Calculated properties

At the ωB97M-V//ωB97X-D3(BJ) level, gaseous NbF4(NEtMe) (name: (ethylmethylamido)tetrafluoroniobium) shows a N 2p character of the orbital vacated on vertical ionization of 59 %, a H 1s character of the orbital vacated on vertical ionization of 12 %, a Nb 4d character of the orbital vacated on vertical ionization of 10 %, a C 2p character of the orbital vacated on vertical ionization of 10 %, a F 2p character of the orbital vacated on vertical ionization of 7 % and an RMS radius of the vertically ionized orbital of 1.7 Å.